First-principles data

PET-MAD-S 1.6 (machine-learned potential) gives the (11-20) surface of LiBSe2 (P3m1) (5.3 Å film) a surface energy per unit area of -0.1 J/m². PBE predicts that Cd2SiGeO6 (R-3) has a hole conductivity effective mass (directional harmonic mean) of 1.935 mₑ. r2SCAN predicts that a neutral phosphorus vacancy defect (Vac_P) (5-fold site) in orthorhombic tungsten diphosphide (36-atom simulation cell, W-rich chemical potentials) has an energy of formation of 2.7 eV. PBEsol gives iron replacing titanium (Fe_Ti) in VTiCN (R3m, #160) (site fraction 1/7) a unit-cell parameter a of 2.934 Å, a c-axis length of 14.50 Å, an average distance from the impurity site to the 6 nearest atoms of 2.113 Å and a relative change in volume per atom of -0.548 %. PBE gives a (11-20)-oriented surface of PtNi2Si6 (P-3m1, #164) (d_slab = 7.9 Å) a surface energy per unit area of 1.0 J/m². PBE+D3(BJ) predicts that InGaSe2 (P6_3mc, #186) has a unit-cell parameter a of 3.890 Å, a c-axis length of 16.38 Å, a ρ of 5.298 g/cm³, an average nearest-neighbour interatomic distance of 2.569 Å and an average layer spacing d_avg of 8.189 Å. PET-OMat-S (machine-learned potential) gives a (100)-oriented surface of CoNi2Si6 (Immm, #71) (d_slab = 7.6 Å) a surface energy per unit area of 1.4 J/m². LDA gives the neutral hydrogen interstitial (H_i) in Si2GeC (P-4m2, #115) (32-atom simulation cell) a density of states within about 0.4 eV of the Fermi energy of 0.207 states/eV per atom. PBEsol predicts that a (100)-oriented surface of Si5C (Imm2, #44) (d_slab = 7.1 Å) (remark: doubtful) has a density of states within about 0.2 eV of the Fermi energy of 0.146 states/eV per atom. PBE gives a (0001)-oriented surface of WPb2 (P6_222, #180) (d_slab = 7.6 Å) a surface energy per unit area of 0.6 J/m². r2SCAN gives Ba2ZnCdO2Se2 (Pm, #6) (remark: doubtful: the cell and its end members may not have kept one structure) an energy relative to the composition-weighted average of BaZnOSe and BaCdOSe in their Pm forms of 14.93 meV per atom. r2SCAN predicts that a (11-20)-oriented surface of Ti2Pt2GeSi (R3m, #160) (d_slab = 4.2 Å) has an E_vac − E_CBM of 4.1 eV. PBEsol gives a neutral cadmium vacancy defect (Vac_Cd) in ScCd3 (P6_3/mmc, #194) (24-atom simulation cell) a density of states within about 0.4 eV of the Fermi energy of 0.636 states/eV per atom. PBE gives ZrTiSi2 (Pmn2_1, #31) an E_form of -0.8 eV per atom. LDA gives HfZrS4 (C2/m) (remark: doubtful: it includes the strain energy of another functional's geometry) an E_form of -1.7 eV per atom. PBE predicts that a (001)-oriented surface of KNaTe (Pnma, #62) (d_slab = 14.1 Å) has an ionization potential of 3.5 eV. PW91 gives a (111)-oriented surface of L12 PtNi3 (d_slab = 6.3 Å) (remark: doubtful) a density of states within about 0.2 eV of the Fermi energy of 1.808 states/eV per atom. LDA+U predicts that SrCaScVO6 (I-4) (remark: doubtful) has an average electron effective mass of 1.11 mₑ. r2SCAN predicts that oxygen replacing nitrogen (O_N) (next to 6 Nb) in TaNb3N4 (P-6m2, #187) (with 25% oxygen) has a density of states within about 0.4 eV of the Fermi energy of 0.327 states/eV per atom. r2SCAN+D3(BJ) predicts that a sheet of GaS (R-3m) (2 layers) has a cleaving energy of 0.3 J/m². PBE+D3(BJ) predicts that an isolated sheet of SbVSe4 (P2/m, #10) (1 monolayer) has an E_form of -0.3 eV per atom. rev-vdW-DF2 gives a neutral Sb vacancy (next to 3 Se and 3 Te) in GeSb2Se2Te2 (R3m) (28-atom cell) a calculated widest gap in the density of states around E_F of 0.307 eV and a calculated E_gap (HOMO-LUMO) of 0.000 eV. LDA predicts that a (100)-oriented surface of Sc3GaN4 (I4/mmm, #139) (d_slab = 9.0 Å) has an E_vac − E_CBM of 3.4 eV. LDA (VWN) gives BiSbSeTe2 (P2_1/m, #11) a calculated E_gap (HOMO-LUMO) of 0.125 eV.